Task: estimate the r2SCAN with half a core hole result for an O atom (neighbours Ga at 1.80 Å (which has 4 O), Zn at 1.87 Å (4 O), In at 2.20 Å (6 O); 3.53 Å from the defect) at an O vacancy (charge 0; the missing O was bonded to 1 Ga and 2 Zn; nearest metals Zn at 1.8 Å, Zn at 2.4 Å, Ga at 3.5 Å, Zn at 3.6 Å and Zn at 3.6 Å) in amorphous InGaZnO4 (remark: such values missed their lab check; a learned potential made the glass; it may ionize in a larger cell; includes a lasting rearrangement of the glass).
Answer: shift of the onset of the O K-edge absorption (relative to the same atom without the defect) -0.37 eV and shift of the centroid of the O K-edge absorption (relative to the same atom without the defect) 0.25 eV